Simulation summary

## amorphous SiO₂ film surface with an areal OH density of 4.1/nm², reaction O-H* + Ru(C6H6)(chd) → O-Ru(C6H6)(chd·H)* (Ru(C6H6)(chd) = (benzene)(1,3-cyclohexadiene)ruthenium) at a full inhibitor layer of acetic acid (bound by AcOH + OH* → C2H3O2* + H2O; 3.4 per nm²), 1.45 nm² supercell, gas pressure 10 Pa
transition-state theory on optB88-vdW//r2SCAN+rVV10 results
remark: not checked against measurements; a spectator ligand has slipped on or left its metal; one patch of a glass that a learned potential made; the slab has a lower form; with estimated vibrations
Arrhenius activation energy of the reaction from the adsorbed state (250 °C): 2.38 eV
log10 of the rate constant of the reaction from the adsorbed state in s⁻¹ (250 °C): -10.4
log10 of the reverse rate constant in s⁻¹ (250 °C): 2.7
log10 of the forward rate per site in s⁻¹, ignoring the reverse reaction (250 °C): -16.0